First-principles data

Formula  Symmetry  System  measured  Functional  Result
GeZrN2  P4/mmm  -  -  DFT-PBEsol  bulk modulus 199 GPa
Th2N2BrCl  P21/m  -3% biaxial strain in the (001) plane  -  MACE-MPA-0 (machine-learned potential)  energy relative to the unstrained cell 16.61 meV/atom; mean in-plane stress, positive in tension -4.322 GPa
ordered AlP<sub>0.25</sub>As<sub>0.25</sub>Sb<sub>0.5</sub>  Pm, No. 6  on the lattice of Ga4PAsSb2  -  PBEsol+D3(BJ)  calculated smallest direct gap 0.714 eV
manganese tin nitride Mn<sub>3</sub>SnN  P-4m2, No. 115  -  Mn3SnN (perovskite, Pm-3m): saturation moment per atom 0.396 μB (ferromagnetic, per Mn atom)  optB88-vdW  net moment 0.00 μB per atom